Simulation summary

| crystal | space group | system | theory | remark | result |
|---|---|---|---|---|---|
| ordered Ge0.5Si0.5C | R3m, no. 160 | +1% uniaxial strain along [0001] | DFT-r2SCAN | - | wavenumber of the lowest-lying optical phonon at the Brillouin zone centre (negative if imaginary) 179.2 cm⁻¹; lattice thermal conductivity at room temperature, averaged over x, y and z 189.5 W/m·K; basal-plane (⊥ c) lattice thermal conductivity at room temperature 217.6 W/m·K; lattice thermal conductivity κ_L along c at room temperature 133.3 W/m·K; mean phonon thermal conductivity κ_ph at room temperature, excluding phonon-isotope scattering 245.1 W/m·K |
| Ag2 Sr1 Zr1 | P4/mmm, no. 123 | - | PET-OMat-S (machine-learned potential) | - | wavenumber of the lowest-lying optical phonon at the Brillouin zone centre (negative if imaginary) 67.87 cm⁻¹ |
| Bi2 Eu1 Mn2 | P-3m1, no. 164 | - | PET-OMat-S (machine-learned potential) | not the ground state | wavenumber of the lowest-lying optical phonon at the Brillouin zone centre (negative if imaginary) 36.05 cm⁻¹ |
| Ag1 Au2 Co1 In2 | P-4m2, no. 115 | - | PET-OMat-S (machine-learned potential) | not the ground state | wavenumber of the lowest-lying optical phonon at the Brillouin zone centre (negative if imaginary) 47.11 cm⁻¹ |